According to PBEsol, a Pt atom occupying a Rh lattice site (site 2 of 5) in tetragonal CrFeRh14 [P4/mmm] (sublattice concentration 1/28) has a substitutional energy of -0.2 eV.
At the PBEsol level, a Sn atom occupying an In lattice site (next to 2 As and 2 Sb) in monoclinic Al3As4In3Sb2 [Cm] (sublattice concentration 1/9) (remark: doubtful) shows a substitutional energy of 0.6 eV.
At the LDA level, a Bi atom occupying a Te lattice site in cubic Au3NbTe4 [P-43m] (sublattice concentration 1/16) (remark: doubtful: it includes the strain energy of another functional's geometry) shows a substitutional energy of 1.1 eV.
At the SCAN+rVV10 level, a Sn atom occupying a Nb lattice site in layered lithium niobite (sublattice concentration 1/8) (remark: doubtful: it includes the strain energy of another functional's geometry) shows a substitutional energy of 6.8 eV.
At the PBEsol level, a La atom occupying a Sr lattice site in hexagonal As2CuPdSr2 [P-6m2] (sublattice concentration 1/8) (remark: doubtful) shows a substitutional energy of -0.7 eV.
At the PBEsol level, an I atom occupying a Se lattice site (site 1 of 5) in triclinic Hf3S3Se5Zr [P1] (sublattice concentration 1/10) (remark: doubtful: it includes the strain energy of another functional's geometry) shows a substitutional energy of 0.2 eV.
According to MACE-MPA-0 (machine-learned potential), a Mn atom occupying a Sn lattice site in A15 SnTa3 (sublattice concentration 1/8) has a substitutional energy of 0.4 eV.
According to MS-B86bl, a Lu atom occupying a Sc lattice site (next to 8 Sc and 4 Zr) in tetragonal MgSc4Zr [P4/mmm] (sublattice concentration 1/16) (remark: doubtful: it includes the strain energy of another functional's geometry) has a substitutional energy of 0.1 eV.
At the PBEsol level, a Ge atom occupying a P lattice site in triclinic As2GaIn2P [P1] (sublattice concentration 1/6) shows a substitutional energy of 1.3 eV.
At the r2SCAN level, a Ni atom occupying a Si lattice site in trigonal magnesium orthosilicate (Mg2SiO4) [P-3m1] (sublattice concentration 1/6) shows a substitutional energy of 8.5 eV.
According to PBEsol+D3(BJ), Zn substituting for Au in AuF2 [Cmce] (1 in 8) (remark: doubtful: it includes the strain energy of another functional's geometry) has a substitutional energy of -3.8 eV.
At the HSE06 level, P substituting for O (next to 2 Ca and 3 In) in CaIn2O4 [Cmcm] (1 in 16) shows a substitutional energy of 6.3 eV.
According to HSE06, a Bi atom occupying an Y lattice site in scheelite-type yttrium orthovanadate (sublattice concentration 1/4) has a substitutional energy of 7.1 eV.
According to r²SCAN+D3(BJ), Zn substituting for Ga in CdGa2O4 [P-42m] (1 in 8) has a substitutional energy of 3.4 eV.
According to r²SCAN+rVV10, a Ge atom occupying a Sc lattice site (site 1 of 2) in rhombohedral O6ScY3 [R-3] (sublattice concentration 1/4) has a substitutional energy of 7.4 eV.
According to r2SCAN, Y substituting for Eu in EuPt4In [F-43m] (1 in 4) has a substitutional energy of -0.5 eV.